Computed values

| compound | space group | system | theory | remark | principal ²⁵Mg hyperfine value (smallest in size) [MHz] | principal ²⁵Mg hyperfine value (middle in size) [MHz] | principal ²⁵Mg hyperfine value (largest in size) [MHz] |
|---|---|---|---|---|---|---|---|
| MgO | Fm-3m | Ga on Mg's site next to interstitial H, charge +1, spin 1/2, about C4v symmetry, nucleus: Mg with 6 O at 1.93 to 2.12 Å, 2.97 Å from the atom with the most spin | DFT-HSE06 | this charge is never the stable one; the isotropic part lacks core polarization | -8.03 | -8.03 | -10.2 |